DFT results

orthorhombic Co2PSn in No. 59 by r²SCAN => interband contribution to ε2 at 0.5 eV 18, interband contribution to ε2 at 0.75 eV 28, interband contribution to ε2 at 1 eV 33, interband contribution to ε2 at 1.25 eV 28, interband contribution to ε2 at 1.5 eV 25, interband contribution to ε2 at 2 eV 16
orthorhombic CuIr5Ti6 in No. 65 by r²SCAN => interband contribution to ε2 at 3 eV 21, interband contribution to ε2 at 5 eV 14
rhombohedral Mg2Sr3Zn7 in No. 166 by r²SCAN => interband contribution to ε2 at 3 eV 6.2, interband contribution to ε2 at 5 eV 3.8
Y8ZnP3Te4 in R-3m by r2SCAN+rVV10 => interband contribution to ε2 at 0.5 eV 43, interband contribution to ε2 at 0.75 eV 30, interband contribution to ε2 at 1 eV 17, interband contribution to ε2 at 1.25 eV 9.6, interband contribution to ε2 at 1.5 eV 5.6, interband contribution to ε2 at 2 eV 4.7